Computed values

We ran MS-PBEl on Cs2K4IBr5 [Cmmm] (remark: doubtful: it includes the strain energy of another functional's geometry) and found that its mixing energy relative to CsK2Br3 and CsK2I3 in the I4/mmm structure is 15.09 meV/atom.